We ran DFT-HSE06 on InAlSe2 (C2/m) and found that its volume is 29.7 Å³/atom.